Calculated properties

DFT-r2SCAN predicts that Pd3 Se2 [R32, no. 155] has a ρ of 8.38 g/cm3, a signed distance to the hull of all other phases (positive above) of 17 meV/atom, a cohesion energy of 3.78 eV/atom and a total density of states (TDOS) at EF of 0.37 per eV per atom.
DFT-r2SCAN predicts that Cu4 In1 Y1 [F-43m, no. 216] has a ρ of 8.22 g/cm3, a signed distance to the hull of all other phases (positive above) of -28 meV/atom, a cohesion energy of 3.99 eV/atom and a total density of states (TDOS) at EF of 0.04 per eV per atom.